Compound	Symmetry	Method	Remark	Formation energy per atom [eV/atom]
Al5N3As2	C2	vdW-DF-cx	doubtful: it includes the strain energy of another functional's geometry	-0.96
CdHg2Zn2Se5	R3m	PET-MAD-S 1.6 (machine-learned potential)	-	-0.58
Ca3Bi3As2PS3	Cm	MACE-MPA-0 (machine-learned potential)	-	-0.86
ordered Sc1.5In0.5TiZnN	Fmmm	DFT-LDA	doubtful: it includes the strain energy of another functional's geometry	-0.93